Calculated properties

Calculations on the La–Li complex (La_{Hf}–Liᵢ) in monoclinic HfO₂ (charge +1, spin 1/2, about C1 symmetry, nucleus: Hf with 7 O at 1.99 to 2.26 Å, 2.23 Å from the atom with the most spin) with DFT-HSE06 (remark: the isotropic part lacks core polarization) yield a ¹⁷⁷Hf HFC principal value A_ii (lowest in magnitude) of -18.8 MHz, an intermediate-magnitude principal value of the ¹⁷⁷Hf hyperfine tensor of -19.7 MHz and a ¹⁷⁷Hf HFC principal value A_ii (greatest in magnitude) of -21.7 MHz.

With LAK on r2SCAN+rVV10 geometries, we obtain for γ-InSe (R3m) doped with Zn on 2% of the In sites (3.4×10²⁰ cm⁻³) (bulk vdW solid, neutral dopant array, site coordinated by 3 Se plus 1 In in the lower half of the layer (z), undoped-host lattice parameters from r2SCAN+rVV10, site point group 3m, SOC off) (remark: the same calculation in HSE06 missed its lab check; another form is close in energy, and other methods may prefer it) a calculated Δ(E_C − E_V) on doping for the host-like band edges of -0.040 eV.

With optB88-vdW//rev-vdW-DF2, we obtain for HF on Si-terminated tetragonal WSi₂(112) with 16.9 preadsorbed F atoms per nm² (slab area 1.24 × 10⁻¹⁴ cm² per cell) (remark: the same calculation in rev-vdW-DF2 missed its lab check on clean surfaces; the surface itself rearranges; the layer has a lower arrangement that the search missed; may include a further rebuilding of the surface) a ΔE_ads (negative for stable adsorption) of -0.26 eV and a ΔΔE_ads vs. clean surface (positive = weaker binding) of 0.01 eV.

Calculations on the reaction O-H* + SiMe4 → O-SiMe3* + CH4 (first ligand exchange) on OH-covered a-SiO₂ with 4.1 OH sites per nm² (simulation box cross-sectional area: 1.45 nm2) with HSE06-D3(BJ)//r2SCAN+rVV10 with a ωB97M-V cluster correction (remark: not checked against measurements; one patch of a glass that a learned potential made; the reference surface relaxed to a lower form) yield a pre-reaction adsorption energy (negative = energetically favorable) of -0.70 eV, a net energy change from isolated reactants to isolated products of -1.58 eV, a ΔE (separated reactants → adsorbed products, before desorption) of -1.84 eV and a ΔE_des (gaseous product) of 0.25 eV.

Calculations on perovskite BaTiO3 with 1 Mg for Ti and 1 W for Ti in 8 formula units (lowest arrangement found, stress-free, space group Cm, pseudocubic axes a ≤ b ≤ c) with DFT (LDA) (remark: not checked against measurements; includes local shifts around the defects) yield a mean Ti polar displacement ⟨u_a⟩ of 0.048 Å, a b component of the average Ti polar displacement of 0.048 Å and a c component of the average Ti polar displacement of 0.084 Å.

With DFT-HSE06, we obtain for an O vacancy with added NH near the interface of amorphous HfO2 on amorphous In2O3 (2.4 Å into the amorphous In2O3 from interface 1) (remark: one site in one model; a lower structure may be missing; the passivant doesn't stay bonded at the defect; the defect moves or rebonds away from this site; includes a wider rearrangement of the stack; not checked against measurements) an energy of the passivating reaction with atom exchange against N₂ and H₂ molecules (negative when exothermic), Fermi level mid-gap in amorphous In₂O₃ of 0.18 eV and a ΔE_rxn for passivation from NH₃ releasing H₂ (exothermic negative), at mid-gap E_F of amorphous In₂O₃ of 1.29 eV.

Calculations on AlN, layered hexagonal, buckling suppressed by constraint, cation-site dopants In (4.17%) and La (4.17%) (σ = 0, single SQS configuration, Al₄₄In₂La₂N₄₈) with r2SCAN+rVV10 (remark: the same calculation in HSE06 missed its lab check) yield a calculated electronic band gap (counting any defect levels) of 2.97 eV.

With r2SCAN with a full core hole, we obtain for an O atom (neighbours Ga at 1.89 Å (which has 4 O), Zn at 2.00 Å (2 O), Zn at 2.13 Å (4 O), In at 2.21 Å (5 O); 2.5 Å from the defect) at an O vacancy (charge 0; the missing O was bonded to 2 In and 1 Zn; nearest metals Zn at 1.6 Å, In at 1.9 Å, In at 2.5 Å, Ga at 3.0 Å and Ga at 3.5 Å) in low-density amorphous InGaZnO₄ (4.75 g/cm³) (1 eV smearing, energy calibration from the experimental ZnO peak position) (remark: not checked against measurements; a learned potential made the glass) a maximum cross-section σ_max of the 1st of 3 O K-edge absorption peaks of 0.78 Mb, a σ_peak (O K-edge, 2nd of 3 peaks) of 1.13 Mb and an O K-edge NEXAFS cross section at the 3rd of 3 maxima of 0.39 Mb.

Calculations on gaseous Mo(MeCp) (name: (methylcyclopentadienyl)molybdenum) with r2SCAN-D4//ωB97X-D3(BJ) yield an adiabatic EA of 1.03 eV.

Calculations on interstitial H near the interface of Al2O3 on In0.5Ga0.5As(110) (0.1 Å into the amorphous Al2O3 from interface 2, the lower (110) face of In0.5Ga0.5As against Al2O3, bonded to 1 As at charge +1, bonded to 1 As at charge -1) with DFT-r2SCAN (remark: one site in one model; one charge is only metastable; the same calculation in HSE06 missed its lab check) yield a (+1/0) charge transition level above the VBM of In₀.₅Ga₀.₅As of 1.07 eV.

Calculations on a Sc substitutional on Y (Sc_{Y}) in Y₃Al₅O₁₂ garnet with G₀W₀@r2SCAN + r2SCAN relaxation energies (remark: less sure for a partly filled d or f shell; the carriers may be the host's own; a charge may not be stable; the host's gap may be too narrow; not converged with the cell's size; not checked against measurements) yield an E(0/-1) - E_VBM of 6.90 eV.

With r2SCAN on HSE06 geometries, we obtain for a Cr substitutional on Si (Cr_{Si}) in β-SiC (3C polytype, charge +1, spin 1/2, about D2d symmetry, nucleus: C with 4 Si at 1.88 to 1.89 Å, 3.62 Å from the atom with the most spin, mean of 8 alike) (remark: in a test radical the isotropic part was over 25% off the all-electron value) an A_iso(¹³C) of 0.56 MHz and a dipolar ¹³C hyperfine coupling constant T (A∥ = a_iso + 2T) of 0.42 MHz.